Calculated properties

orthorhombic ErPdAs (space group Pnma), Sb at infinite dilution; r2SCAN (remark: it replaces As; with a chemical potential of -0.84 eV for the replaced atom); impurity solution energy relative to its pure element: -0.09 eV
orthorhombic Cr2B, S at infinite dilution; r2SCAN (remark: it replaces B; with a chemical potential of -0.85 eV for the replaced atom); impurity solution energy relative to its pure element: 0.40 eV
Cu2Sb-type MnAlGe (space group P4/nmm), dilute Ga solute; r2SCAN (remark: it replaces Al; with a chemical potential of -0.34 eV for the replaced atom); impurity solution energy relative to its pure element: -0.03 eV
L21 Co2FeGe, Ag at infinite dilution; r2SCAN (remark: it replaces Fe; with a chemical potential of -0.61 eV for the replaced atom); impurity solution energy relative to its pure element: 1.33 eV
L10 NiCu (space group P4/mmm), Al at infinite dilution; r2SCAN (remark: it replaces Cu; with a chemical potential of 0.0 eV for the replaced atom); impurity solution energy relative to its pure element: -1.76 eV
HfMoN2 (space group Pnma), dilute Sc solute; r2SCAN (remark: it replaces Hf; with a chemical potential of -2.92 eV for the replaced atom); impurity solution energy relative to its pure element: -3.71 eV
orthorhombic Ru3IrO8 (space group Immm), dilute N incorporated on the O sublattice (NO); r2SCAN (remark: with a chemical potential of -1.46 eV for the replaced atom); impurity solution energy relative to its pure element: 0.97 eV
Ni4B3 (space group C2/c), dilute P solute; r2SCAN (remark: it replaces B; with a chemical potential of -0.23 eV for the replaced atom); impurity solution energy relative to its pure element: 0.22 eV
tetragonal WSi2 (space group I4/mmm), dilute Pd solute; r2SCAN (remark: it replaces W; with a chemical potential of -0.94 eV for the replaced atom); impurity solution energy relative to its pure element: 1.14 eV
alpha-MoSi2 (space group I4/mmm), Ge at infinite dilution; r2SCAN (remark: it replaces Si; with a chemical potential of -0.55 eV for the replaced atom); impurity solution energy relative to its pure element: 0.15 eV
monoclinic Ni3PtSi4 (space group P21/m), Nb at infinite dilution; r2SCAN (remark: it replaces Pt; with a chemical potential of -1.3 eV for the replaced atom); impurity solution energy relative to its pure element: 0.26 eV
orthorhombic Y8Si11 (space group Imm2), As at infinite dilution; r2SCAN (remark: it replaces Si; with a chemical potential of -0.2 eV for the replaced atom); impurity solution energy relative to its pure element: -0.91 eV
luberoite (Pt5Se4), Ba at infinite dilution; r2SCAN (remark: it replaces Se; with a chemical potential of -0.84 eV for the replaced atom); impurity solution energy relative to its pure element: -0.60 eV
hexagonal YSi2, Se at infinite dilution; r2SCAN (remark: it replaces Si; with a chemical potential of 0.0 eV for the replaced atom); impurity solution energy relative to its pure element: 0.02 eV
tetragonal Sr2RhO4 (space group I41/acd), Cu at infinite dilution; r2SCAN (remark: it replaces Rh; with a chemical potential of -1.2 eV for the replaced atom); impurity solution energy relative to its pure element: -0.04 eV
rock-salt HfN, As at infinite dilution; r2SCAN (remark: it replaces N; with a chemical potential of -3.23 eV for the replaced atom); impurity solution energy relative to its pure element: 2.02 eV
orthorhombic PdSe2 (space group Pbca), dilute Al solute; r2SCAN+rVV10 (remark: it replaces Pd; with a chemical potential of -0.94 eV for the replaced atom); impurity solution energy relative to its pure element: -0.95 eV
orthorhombic Cu3Al (space group Pmmn), Sr at infinite dilution; r2SCAN (remark: it replaces Al; with a chemical potential of -0.69 eV for the replaced atom); impurity solution energy relative to its pure element: 2.68 eV
stannite-type Cu2HgSnSe4, Zn at infinite dilution; r2SCAN (remark: it replaces Hg; with a chemical potential of -0.16 eV for the replaced atom); impurity solution energy relative to its pure element: -1.20 eV
vasilite (Pd16S7), Si at infinite dilution; r2SCAN (remark: it replaces S; with a chemical potential of -0.89 eV for the replaced atom); impurity solution energy relative to its pure element: -1.00 eV
graphite (C) (space group P63/mmc), As at infinite dilution; r2SCAN+rVV10 (remark: it replaces C); impurity solution energy relative to its pure element: 5.44 eV; dissolution enthalpy under solute-saturated conditions: 5.44 eV; volume change: 9.4 Å³ per solute atom
Hf2AlSi2 (space group Immm), dilute As solute; r2SCAN (remark: it replaces Si; with a chemical potential of 0.0 eV for the replaced atom); impurity solution energy relative to its pure element: 0.54 eV
δ-NbN, In at infinite dilution; r2SCAN (remark: it replaces Nb; with a chemical potential of -0.69 eV for the replaced atom); impurity solution energy relative to its pure element: 2.09 eV
antiperovskite Mn3CuN (space group Pm-3m), Al at infinite dilution; r2SCAN (remark: it replaces Cu; with a chemical potential of 0.0 eV for the replaced atom); impurity solution energy relative to its pure element: -0.42 eV
hexagonal Ti3SiN2 (space group P63/mmc), Al at infinite dilution; r2SCAN (remark: it replaces Si; with a chemical potential of -0.39 eV for the replaced atom); impurity solution energy relative to its pure element: -0.47 eV
rhombohedral Ca2Zn15Ga2 (space group R-3m), Al at infinite dilution; r2SCAN (remark: it replaces Ga; with a chemical potential of -0.25 eV for the replaced atom); impurity solution energy relative to its pure element: -0.27 eV
cubic CaAu3Ga (space group Pa-3), Ge at infinite dilution; r2SCAN (remark: it replaces Ga; with a chemical potential of -0.59 eV for the replaced atom); impurity solution energy relative to its pure element: -0.04 eV
tetragonal ScZrN2 (space group P4/mmm), dilute O incorporated on the N sublattice (ON); r2SCAN (remark: with a chemical potential of -3.82 eV for the replaced atom); impurity solution energy relative to its pure element: -5.77 eV
orthorhombic Mn3Sn2 (space group Pnma), Sc at infinite dilution; r2SCAN (remark: it replaces Mn; with a chemical potential of -0.1 eV for the replaced atom); impurity solution energy relative to its pure element: -0.69 eV
cubic NbO (space group Pm-3m), Cu at infinite dilution; r2SCAN (remark: it replaces Nb; with a chemical potential of -0.38 eV for the replaced atom); impurity solution energy relative to its pure element: 1.99 eV
tetragonal Nb5Te4 (space group I4/m), Zn at infinite dilution; r2SCAN (remark: it replaces Te; with a chemical potential of -1.03 eV for the replaced atom); impurity solution energy relative to its pure element: 0.42 eV
DyTiGe (space group P4/nmm), dilute Sb solute; r2SCAN (remark: it replaces Ge; with a chemical potential of -2.39 eV for the replaced atom); impurity solution energy relative to its pure element: -2.59 eV